DFT results

According to r2SCAN+rVV10, Cs₂PdBrF₃ [Amm2] has a density of 4.86 g/cm³, an energy above competing phases of -9 meV/atom and a cohesive energy of 3.61 eV/atom.